{"compound": "tetragonal Cr5B3", "space_group": "#140", "system": "(001)-oriented surface, top layer half a layer of B, then 2 Cr", "method": "r2SCAN meta-GGA", "surface energy [J/m²]": 3.61}
{"compound": "zinc-blende AlAs", "space_group": "F-43m", "system": "Be on Al's site next to O on As's site", "method": "HSE06 hybrid DFT", "remark": "shallow levels aren't counted", "only stable charge [e]": 0}
{"compound": "tetragonal LaOF", "space_group": "P4/nmm", "system": "(001) surface, ending in half a plane of F over La", "method": "r2SCAN meta-GGA", "outer atoms move out from slab middle (F) [Å]": -0.29}
{"compound": "orthorhombic SrLaAgSe2S", "space_group": "#63", "system": "selenium antisite on the sulfur site, in the growth that favours it most", "method": "r2SCAN+rVV10 with HSE06 band edges", "formation energy with Fermi level in mid gap [eV]": -0.01}